Computed values

PdFe (space group Pm-3m) / PBE+SOC (remark: not the ground state) / mean density of states in a window of roughly ±0.2 eV centred on EF: 1.468 states/eV per atom / largest local magnetic moment (spin contribution): 3.090 Bohr magnetons [measured: PdFe (CuAuI type, P4/mmm): ordered moment = 2.85 μB (for Fe)]
In2Sb2Se3Te3 (space group Imm2) / DFT (LDA) (remark: doubtful) / mean density of states in a window of roughly ±0.2 eV centred on EF: 0.376 states/eV per atom
Ti (space group Im-3m, no. 229) / revTPSS / mean density of states in a window of roughly ±0.2 eV centred on EF: 2.159 states/eV per atom / Fermi velocity averaged over the Fermi surface: 3.096 10⁵ m/s
CoAg2Cu intermetallic (space group P-6m2, no. 187), (0001) biaxial strain, ε = +0.5% / DFT-PBE (remark: doubtful) / mean density of states in a window of roughly ±0.2 eV centred on EF: 0.700 states/eV per atom
δ-AuSn, (10-10) biaxial strain, ε = +3% / SCAN / mean density of states in a window of roughly ±0.2 eV centred on EF: 0.331 states/eV per atom / Fermi velocity averaged over the Fermi surface: 11.25 10⁵ m/s
Cu / DFT-PBE / mean density of states in a window of roughly ±0.2 eV centred on EF: 0.306 states/eV per atom / Fermi velocity averaged over the Fermi surface: 10.79 10⁵ m/s
ScAg2In intermetallic (space group Fm-3m, no. 225) / rVV10 / mean density of states in a window of roughly ±0.2 eV centred on EF: 0.418 states/eV per atom / Fermi velocity averaged over the Fermi surface: 6.037 10⁵ m/s
Ag2CuTi intermetallic (space group P4/mmm, no. 123), under 16 GPa / DFT-PBEsol (remark: doubtful) / mean density of states in a window of roughly ±0.2 eV centred on EF: 1.268 states/eV per atom / largest local magnetic moment (spin contribution): 1.057 Bohr magnetons
A15 V3Co / DFT-PBE (remark: doubtful) / mean density of states in a window of roughly ±0.2 eV centred on EF: 0.778 states/eV per atom
La2MoSbSe2 (space group P-4m2, no. 115) / DFT-PBE / mean density of states in a window of roughly ±0.2 eV centred on EF: 0.816 states/eV per atom
PdTeSe (space group P3m1, no. 156), +3% (0001) biaxial strain, out-of-plane dimension fixed / PBE+D3(BJ) / mean density of states in a window of roughly ±0.2 eV centred on EF: 0.447 states/eV per atom / E(ε) − E(0): 21.43 meV atom⁻¹ / mean in-plane stress σ∥ (positive = tensile): 5.035 GPa
VAuZn2 (space group P4/mmm), on the lattice of MnAuZn2 / r²SCAN+rVV10 / mean density of states in a window of roughly ±0.2 eV centred on EF: 0.500 states/eV per atom / Fermi velocity averaged over the Fermi surface: 4.552 10⁵ m/s
Co2ZrSnH6 (space group Amm2), spins alternating (100) planes / DFT-PBE / mean density of states in a window of roughly ±0.2 eV centred on EF: 0.464 states/eV per atom / electron spin polarization in an energy window around EF: -4.55 % / relative energy (reference: run with ferromagnetic initial moments): -0.03 meV per Co atom
Te (space group Pm-3m, no. 221), strained +3% in shear between [110] and [001] / DFT-PBE (remark: doubtful: the differences between the cells may be largely numerical noise or rounding) / mean density of states in a window of roughly ±0.2 eV centred on EF: 0.597 states/eV per atom
Pt3CoGeSi3 (space group Pm), -0.5% biaxial strain in the (001) plane / DFT-r2SCAN / mean density of states in a window of roughly ±0.2 eV centred on EF: 0.272 states/eV per atom / E(ε) − E(0): 0.776 meV atom⁻¹ / mean in-plane stress σ∥ (positive = tensile): -1.618 GPa
PbSi4C3Ge2 (space group R3m, no. 160) / DFT (LDA) / mean density of states in a window of roughly ±0.2 eV centred on EF: 0.164 states/eV per atom
B1 LaSe, under 3 GPa / DFT-PBEsol / mean density of states in a window of roughly ±0.2 eV centred on EF: 0.557 states/eV per atom / Fermi velocity averaged over the Fermi surface: 7.281 10⁵ m/s
In2B3As5 (space group Fmm2, no. 42), under 0.5 GPa / rev-vdW-DF2 (remark: doubtful) / mean density of states in a window of roughly ±0.2 eV centred on EF: 0.112 states/eV per atom
CaRuO3 (calcium ruthenium oxide) (space group Cmcm, no. 63) / DFT-r2SCAN / mean density of states in a window of roughly ±0.2 eV centred on EF: 0.618 states/eV per atom
Zr5C2N3 (space group C2/m, no. 12) / DFT-PBEsol / mean density of states in a window of roughly ±0.2 eV centred on EF: 0.272 states/eV per atom
Ca2PbSn5 (space group Pmmm), +1.5% shear strain between [100] and [001] / DFT-PBEsol / mean density of states in a window of roughly ±0.2 eV centred on EF: 0.367 states/eV per atom / shear stress τ: 0.487 GPa
Hg2O (mercury oxide) (space group Pn-3m, no. 224) / DFT-r2SCAN (remark: doubtful) / mean density of states in a window of roughly ±0.2 eV centred on EF: 0.239 states/eV per atom
Nb3V2CN4 (space group R-3m, no. 166) / DFT-PBE / mean density of states in a window of roughly ±0.2 eV centred on EF: 0.552 states/eV per atom
TaMnB2 (tantalum manganese boride) (space group Amm2, no. 38), (010) biaxial strain, ε = +1.5% / vdW-DF-C09 / mean density of states in a window of roughly ±0.2 eV centred on EF: 0.555 states/eV per atom / Fermi velocity averaged over the Fermi surface: 3.010 10⁵ m/s / electron spin polarization in an energy window around EF: 35.66 % / largest local magnetic moment (spin contribution): 1.692 Bohr magnetons